{"formula": "SiOCH model surface of methylated a-SiO2 (2.8 Si-CH3/nm², 1.4 OH/nm²)", "case": "dicarbonyl(cyclopentadienyl)(ethyl)ruthenium adsorbed, slab cell with a surface area of 1.45 nm²", "xc": "optB88-vdW//r²SCAN+rVV10", "remark": "not checked against measurements; one patch of a glass that a learned potential made; the slab may have a lower form", "E_ads of the molecule (negative = bound) [eV]": -0.99}
{"formula": "Cl-terminated monoclinic HfO2(-111) (2.3 terminal and 6.9 bridging Cl nm⁻²)", "case": "bis(cyclopentadienyl)ruthenium adsorbed, slab cell with a surface area of 1.31 nm²", "xc": "rev-vdW-DF2//r²SCAN+rVV10", "remark": "not checked against measurements; includes the strain of a crowded layer", "E_ads of the molecule (negative = bound) [eV]": -0.45}